Calculated properties

| crystal | space group | system | theory | result |
|---|---|---|---|---|
| Sr₇Mg₅Si₈O₂₈ | P1, No. 1 | - | r²SCAN, of the electrons alone, at long wavelengths | optical refractive index 1.644; linear birefringence 0.016 |
| PtAsP | P2₁3, No. 198 | - | r2SCAN meta-GGA | E_f -0.7 eV atom⁻¹ |
| Be₃Al₂F₁₂ | R3̄c, No. 167 | - | HSE06 hybrid DFT | computed lowest direct bandgap 10.36 eV |
| CsMg₄Sb₃ | P4/mmm, No. 123 | - | the study of doping limits (r²SCAN+rVV10, against HSE06's band edges) | Fermi-level limit for hole doping, measured upward from the top of the valence band -0.14 eV; upper limit of the Fermi level under n-type doping, measured down from the CBM -0.38 eV |
| Mg3Hg2Be5F20 | I41/a | - | r2SCAN meta-GGA | incompressibility 98 GPa |
| Mg₁₇OsS₁₈ | Pmmm, No. 47 | - | HSE06 hybrid DFT | computed E_gap with SO coupling 1.81 eV |
| GaGeVO₅ | Pnma, No. 62 | - | r2SCAN meta-GGA | ρ 4.66 g/cm³; energy above the convex hull of competing phases 41 meV per atom; cohesive energy per atom 5.33 eV atom⁻¹ |
| VWMn₂Fe₂AlSi | P4̄m2, No. 115 | neutral Fe vacancy (Vac_{Fe}) | r2SCAN meta-GGA | change in total supercell magnetisation on introducing a vacancy 0.00 μ_B |
| Co₅Si | P3̄m1, No. 164 | - | r2SCAN meta-GGA | ρ 8.22 g/cm³; energy above the convex hull of competing phases 21 meV per atom; cohesive energy per atom 4.86 eV atom⁻¹; density of states at the Fermi energy 0.83 per eV per atom |
| CaCu₂Be₂Si | Cmmm, No. 65 | - | DFT (PBEsol) | shear modulus G 71 GPa; modulus of elasticity 175 GPa |
| RbNaBa₅Sc₄Sn₄ | I4mm, No. 107 | - | r²SCAN+rVV10 | volume 40 Å3/atom |
| Ni3Al2Si3 | P4/nmm | (101) surface, no spin | r2SCAN meta-GGA | surface formation energy 1.6 J m⁻² |